First-principles data

| Compound | Symmetry | Case | Theory | Remark | Result | observed |
|---|---|---|---|---|---|---|
| Mg2Cd2SeTe3 | Amm2 | - | r²SCAN+rVV10 | - | E<sub>onset</sub> (α = 10 μm⁻¹) 2.959 eV; reflectivity at 589 nm 21.43 %; n at 589 nm 2.713; optical constant k at λ = 589 nm 0.162; n at 193 nm 2.056; optical constant k at λ = 193 nm 2.083 | - |
| TaReTe4 | Pmma | - | rev-vdW-DF2 | - | E<sub>onset</sub> (α = 10 μm⁻¹) 1.063 eV; reflectivity at 589 nm 43.93 %; n at 589 nm 4.439; optical constant k at λ = 589 nm 1.444; n at 193 nm 1.554; optical constant k at λ = 193 nm 2.120 | - |
| ordered Mg<sub>0.125</sub>Zn<sub>0.875</sub>S<sub>0.875</sub>Se<sub>0.125</sub> | P3m1 | on the lattice of CdZn7S7Se | B3PW91 | - | E<sub>onset</sub> (α = 10 μm⁻¹) 4.692 eV; reflectivity at 589 nm 15.52 %; n at 589 nm 2.300; optical constant k at λ = 589 nm 0.000; n at 193 nm 2.945; optical constant k at λ = 193 nm 0.963 | - |
| InBiSb<sub>2</sub>S<sub>3</sub>Te<sub>3</sub> | Pm | - | PBE0 | - | E<sub>onset</sub> (α = 10 μm⁻¹) 1.750 eV; reflectivity at 589 nm 51.65 %; n at 589 nm 5.656; optical constant k at λ = 589 nm 1.577; n at 193 nm 1.020; optical constant k at λ = 193 nm 1.853 | - |
| B<sub>4</sub>BiAsSb<sub>2</sub> | Amm2 | -1.6% biaxial strain in the (001) plane | LAK | - | E<sub>onset</sub> (α = 10 μm⁻¹) 2.991 eV; reflectivity at 589 nm 31.06 %; n at 589 nm 3.517; optical constant k at λ = 589 nm 0.046; n at 193 nm 2.185; optical constant k at λ = 193 nm 3.161 | - |
| TeO3 | P-421c | - | r²SCAN | - | E<sub>onset</sub> (α = 10 μm⁻¹) 2.055 eV; reflectivity at 589 nm 19.69 %; n at 589 nm 2.480; optical constant k at λ = 589 nm 0.493; n at 193 nm 2.023; optical constant k at λ = 193 nm 0.558 | - |
| K2NiF4-type strontium orthostannate | I4/mmm | at 3 GPa | GGA-PBEsol | - | E<sub>onset</sub> (α = 10 μm⁻¹) 4.438 eV; reflectivity at 589 nm 12.23 %; n at 589 nm 2.075; optical constant k at λ = 589 nm 0.000; n at 193 nm 2.361; optical constant k at λ = 193 nm 1.078 | - |
| CuAu-I ordered In<sub>0.5</sub>Ga<sub>0.5</sub>As | - | - | TASK | - | E<sub>onset</sub> (α = 10 μm⁻¹) 2.275 eV; reflectivity at 589 nm 31.81 %; n at 589 nm 3.549; optical constant k at λ = 589 nm 0.351; n at 193 nm 1.791; optical constant k at λ = 193 nm 2.308 | - |
| W3MoO12 | I4mm | -1.2% uniaxial strain along [100] | GGA-PBEsol | - | E<sub>onset</sub> (α = 10 μm⁻¹) 1.935 eV; reflectivity at 589 nm 21.50 %; n at 589 nm 2.611; n at 193 nm 1.510; optical constant k at λ = 193 nm 0.775 | - |
| Ca<sub>5</sub>Bi<sub>2</sub>O<sub>2</sub> | P4/mmm | +3.6% biaxial strain in the (001) plane, other dimensions held | HSE06 | - | E<sub>onset</sub> (α = 10 μm⁻¹) 2.207 eV; reflectivity at 589 nm 28.24 %; n at 589 nm 3.217; optical constant k at λ = 589 nm 0.386; n at 193 nm 0.971; optical constant k at λ = 193 nm 1.581 | - |
| cesium lead iodide | Cmcm | -0.8% biaxial strain in the (001) plane | r²SCAN | - | E<sub>onset</sub> (α = 10 μm⁻¹) 2.940 eV; reflectivity at 589 nm 17.37 %; n at 589 nm 2.429; optical constant k at λ = 589 nm 0.000; n at 193 nm 1.823; optical constant k at λ = 193 nm 0.642 | unstrained CsPbI3 (phase not stated): refractive index 2.46 (at 435 nm) |
| beta-beryllium oxide | - | +3% biaxial strain in the (100) plane | DD-RSH-CAM | - | E<sub>onset</sub> (α = 10 μm⁻¹) 11.45 eV; reflectivity at 589 nm 4.902 %; n at 589 nm 1.569; optical constant k at λ = 589 nm 0.000; n at 193 nm 1.633; optical constant k at λ = 193 nm 0.000 | unstrained BeO (bromellite (wurtzite type), P63mc): refractive index 1.719 (at 589 nm) |
| Pd<sub>2</sub>SiS<sub>6</sub> | C2/m | - | rev-vdW-DF2 | - | E<sub>onset</sub> (α = 10 μm⁻¹) 1.117 eV; reflectivity at 589 nm 54.27 %; n at 589 nm 4.204; optical constant k at λ = 589 nm 3.114; n at 193 nm 2.239; optical constant k at λ = 193 nm 1.405 | - |
| anorpiment (arsenic trisulfide) | P-1 | at 2 GPa | HSE06+D3(BJ) | - | E<sub>onset</sub> (α = 10 μm⁻¹) 3.159 eV; reflectivity at 589 nm 24.45 %; n at 589 nm 2.956; optical constant k at λ = 589 nm 0.000; n at 193 nm 2.374; optical constant k at λ = 193 nm 2.124 | As2S3 (amorphous) at ambient pressure: refractive index 2.7 (at 500 nm, 298 K) |
| MgSnS2 | P4/nmm | - | N12-SX | doubtful | E<sub>onset</sub> (α = 10 μm⁻¹) 2.171 eV; optical constant k at λ = 589 nm 0.284 | - |
| wolframite indium tantalate | - | - | mBEEF | - | E<sub>onset</sub> (α = 10 μm⁻¹) 4.662 eV; reflectivity at 589 nm 13.88 %; n at 589 nm 2.188; optical constant k at λ = 589 nm 0.000; n at 193 nm 2.197; optical constant k at λ = 193 nm 1.458 | - |